formula  case  method  remark  mean length of the O atom's bonds to the host (in the top atomic layer (a covered site)) [Å]  mean length of the O atom's bonds to the host (in the top atomic layer (a threefold site next to one anion)) [Å]  mean length of the O atom's bonds to the host (in the fifth atomic layer) [Å]
H:GaP(001)-2×2  neutral O atom on P's site, 1.18 nm² periodic cell with one H atom on every dimer  r2SCAN+rVV10  includes a rearrangement of the surface; the dopant has lost some of that site's bonds  2.02  1.82  1.96